compound & system & theory & remark & ionization potential of the positively poled surface [eV] & ionization potential of the negatively polarized surface [eV] \\
\hline
a free-standing (001) film of 6 cation layers cut from polar orthorhombic (Pca21) ZrO2 & polar axis c, with 2 NH3 taken up on each face per 27 Å² cell, faces named by its polarization as cut & one-shot HSE06 on r2SCAN+rVV10 orbitals and geometries & not checked against measurements; the film left that phase as it relaxed, and what it became depends on the search; sensitive to the arrangement of H; the k-mesh can miss a band edge & 4.52 & 5.72 \\